First-principles data

Formula  Symmetry  Case  Functional  Remark  Small-strain shear modulus [GPa]
trigonal Si3N4  P31c  α-Si3N4-type, shear plane (0001), shear direction [-12-10], stress-free in all other components  r2SCAN  the indices depend on the axes' setting, which may be turned 180° about c from the usual one  136